Calculated properties

trigonal RaAs2O6 [P-31m], +0.8% [1-100] uniaxial strain; PET-MAD-S 1.6 (machine-learned potential); ΔE vs. the undeformed cell: 0.469 meV atom⁻¹; stress along the uniaxial loading direction (positive for tension): 1.361 GPa
trigonal PbSn2S3 [P-3m1], -1.5% [1-100] uniaxial strain; r2SCAN meta-GGA; ΔE vs. the undeformed cell: 1.173 meV atom⁻¹; stress along the uniaxial loading direction (positive for tension): -0.958 GPa
Ga8Si3GeO4 [C2], -3% biaxial strain in the (100) plane; PET-MAD-S 1.6 (machine-learned potential); ΔE vs. the undeformed cell: 15.58 meV atom⁻¹; direction-averaged in-plane stress σ_ip (positive for tension): -4.928 GPa
orthorhombic Nb4Al [Fmmm], +0.75% [001] uniaxial strain; PET-OMAD-S (machine-learned potential); ΔE vs. the undeformed cell: 0.340 meV atom⁻¹; stress along the uniaxial loading direction (positive for tension): 0.809 GPa
MoFeIr2 [P4/mmm], -2.4% uniaxial strain along [001]; MACE-MPA-0 (machine-learned potential); ΔE vs. the undeformed cell: 9.797 meV atom⁻¹; stress along the uniaxial loading direction (positive for tension): -8.904 GPa
GeBiSbTe4, ultrathin sheet, in-plane ε_xx = ε_yy = +2.4%; PET-MAD-S 1.6 (machine-learned potential); ΔE vs. the undeformed cell: 6.426 meV atom⁻¹; average in-plane stress σ_2D (+ tensile, − compressive): 1.811 N/m
hexagonal Fe5Si [P-62m], under biaxial strain of +1% in the (0001) plane, other dimensions fixed; BLYP (remark: doubtful); ΔE vs. the undeformed cell: 2.298 meV atom⁻¹; direction-averaged in-plane stress σ_ip (positive for tension): 3.058 GPa
rhombohedral HgZn3STe3 [R3m], (0001) biaxial strain, ε = +1.5%; PET-MAD-S 1.6 (machine-learned potential); ΔE vs. the undeformed cell: 3.361 meV atom⁻¹; direction-averaged in-plane stress σ_ip (positive for tension): 1.256 GPa